LAK on r2SCAN geometries run on indium gallium oxide (amorphous, 3 In per 1 Ga), O atom (bonded to 4 In at 2.10 to 2.20 Å), undefected host, quenched structure no. 7 (remark: such values missed their lab check; a learned potential made the glass) finished: ¹⁷O quadrupole coupling constant (C_Q) = 1.60 MHz
HSE06 ΔSCF on r2SCAN+rVV10 geometries run on α-cristobalite SiO₂(101) surface with 4.9 single silanol groups per nm², surface O atom (bonded to Si, and to Ru of the adsorbate; accepting an H bond from O; 0.5 Å below the adsorbate-free surface's top heavy atom) beside the adsorbed product of the step O-Ru(EtCp)* + O3 → O-Ru(EtCpO3)* (earlier: Ru(EtCp)(dmpd) binds at O-H and loses dmpd as Hdmpd; dmpd = 2,4-dimethylpentadienyl), at a coverage of 0.61/nm² (remark: its lab check passed, but had no case like this; the product may have lower forms) finished: binding energy Eb of the oxygen 1s level with respect to the vacuum level of the surface without adsorbates (calibrated to one measured line) = 536.03 eV, O 1s relative binding energy (substrate line set to zero) = -1.92 eV
rev-vdW-DF2 run on dissociation of adsorbed SiI₃OCH(CH₃)₂ into adsorbed CH₃CH(CH₃)O and SiI₃ on Si/Ti-terminated C54-TiSi₂(131) (axis setting a < b < c) (remark: this method missed its lab check; an adsorbate has partly split; it probably has a faster way to split) finished: transition-state energy relative to the adsorbed reactant = 0.48 eV
r2SCAN run on non-crystalline Ga₂O₃, O atom (bonded to 3 Ga; 3.37 Å from the defect) at an O vacancy (charge 0; the missing O was bonded to 3 Ga; nearest metals Ga at 1.4 Å, Ga at 1.7 Å, Ga at 2.3 Å, Ga at 3.3 Å and Ga at 3.4 Å) (remark: not checked against measurements; a learned potential made the glass; includes a lasting rearrangement of the glass; with the core hole its sign may differ) finished: initial-state O 1s core-level binding energy shift relative to the O average in the defect-free film = 0.36 eV, initial-state O 1s core-level binding energy shift relative to the same atom in the defect-free structure = 0.10 eV
r2SCAN+rVV10 run on diamond(100)-(2×1), with one H on each dimer atom, after replacing 1.0 H per nm² by Cl, removal of one surface atom as CCl(g), in-plane supercell area: 1.01 nm2 (remark: not checked against measurements; an upper bound) finished: energy of removal at the most favourable site found, using surface ligands where any are needed = 9.28 eV
PBEsol run on substitutionally Ni-doped Σ5 (310)[001] symmetric tilt GB in fcc Cu, 1 Ni atom per 0.20 nm² of GB, loaded normal to the GB at 0 K, lateral dimensions fixed, 40-site bicrystal, minimum width 3.6 Å, GB spacing 12 Å, strain relative to the clean bicrystal length, tension positive (remark: the boundary hardly binds this guest, so it's unlikely to reach this coverage; not fully relaxed) finished: σn at ε = 16.5% = 12.3 GPa, σn at ε = 18% = 12.2 GPa, σn at ε = 21% = 11.6 GPa, σn at ε = 24% = 10.7 GPa
RPBE on rescaled r2SCAN geometries run on W (Pm-3n), S trapped at a vacancy, the lowest of the inequivalent W sites (remark: not checked against measurements) finished: base-10 logarithm of the number of vacancies per host atom needed to bind half of the sulfur atoms at 100 °C = -72.1, base-10 logarithm of the number of vacancies per host atom needed to bind half of the sulfur atoms at 400 °C = -40.3, base-10 logarithm of the number of vacancies per host atom needed to bind half of the sulfur atoms at 800 °C = -25.5
r2SCAN ΔSCF on r2SCAN+rVV10 geometries run on bare (112̄0) face of 4H-SiC, O atom (bonded to H and C) of intact adsorbed acetylacetone (enol), at a coverage of 0.93/nm² (remark: not checked against measurements; at best metastable, as a reacted form is lower) finished: O 1s CLS relative to the O bonded to H and C in gas-phase acetylacetone (Hacac) = -1.76 eV, initial-state part of the O 1s shift (relative to O bonded to H and C in gaseous Hacac) = 0.14 eV, final-state (screening) part of the O 1s shift (relative to O bonded to H and C in gaseous Hacac) = -1.90 eV
PBEsol run on supported Nb_4 cluster on bare β-phase Si₃N₄(0001), lowest-energy isomer identified, without surface reaction (remark: the same calculation in r2SCAN+rVV10 missed its lab check; an atom lies within the surface; the program warned about an electronic state; the surface is metastable, as it has a lower form) finished: binding energy per atom relative to free atoms (positive = bound) = 7.58 eV
HSE06 ΔSCF run on a-Al₂O₃ on a-InGaZn₄O₇, Zn atom (bonded to 3 O at 1.92 to 2.04 Å and 1 S at 2.26 Å; bonded to the added S; 1.6 Å into the amorphous InGaZn4O7 from the interface) at an O vacancy with added S (charge 0; 0.1 Å into the amorphous Al2O3 from the interface) in a stack (remark: atoms' shifts narrowly missed their lab check; one small model of the interface; includes a wider rearrangement of the stack) finished: XPS binding-energy shift of Zn 2p from the same atom's defect-free value = 0.02 eV
PBEsol on r2SCAN geometries run on ruthenium (Ru) (P6₃/mmc), Rh solute (remark: the same calculation in r2SCAN missed its lab check on differences between solutes) finished: equilibrium activation energy for diffusion by the vacancy mechanism, relative to its most stable site = 5.34 eV
DD-PBE0 on HSE06 geometries run on aluminum nitride (AlN), Zn_Al–Zr_Al pair, Q = -1, S = 1/2, point group ~Cs finished: sum of Al atomic spin populations = 0.14 electrons, sum of N atomic spin populations = 0.21 electrons, sum of Zn atomic spin populations = 0.02 electrons, sum of Zr atomic spin populations = 0.62 electrons
rev-vdW-DF2 run on formation of CoCl* and Cl* from CoCl₂* on the Al/Co-terminated CoAl(110) slab with CH₃ preadsorbed at a surface density of 6.6 nm⁻², periodic surface cell of 0.91 square nanometres (remark: this method missed its lab check on clean surfaces' barriers) finished: reverse activation energy relative to the separately adsorbed products = 0.88 eV, Ea,app (from the gas-phase reactant) = -1.47 eV
DD-RSH-CAM run on yttrium aluminum garnet (YAG), Rh_Y defect (remark: less sure for a partly filled d or f shell; the carriers may be the host's own; a charge may not be stable; the host's gap may be too wide) finished: E(-3/-2) - E_VBM = 7.50 eV, E_CBM - E(-3/-2) = 0.58 eV
r2SCAN+rVV10 run on short-circuited metal-insulator-metal stack (metal: Mo(110), insulator: wurtzite Al₀.₆₇Sc₀.₃₃N(0001)), 8 cation planes thick, ordered alloy with zigzag chains of the rarer cation, bcc Mo strained to fit the film, single domain, with Si in place of all the outermost cations at its top interface, polarized toward the top interface (remark: not checked against measurements) finished: ratio of the out-of-plane polarization in the middle of the film to that of the bulk = 105 %
r2SCAN+rVV10 on rev-vdW-DF2 geometries run on bare (111)-oriented nickel surface, ordered monolayer of the phosphonic acid C6H7O3P (R-PO(OH)2 → RPO3* + H2, R = phenyl), coverage 3.85 molecules nm⁻², 2 per surface cell (remark: not checked against measurements) finished: SAM formation energy per molecule vs the unfunctionalized surface and gas-phase precursor (negative if exothermic) = -1.75 eV, work function Φ of the uncoated substrate = 5.01 eV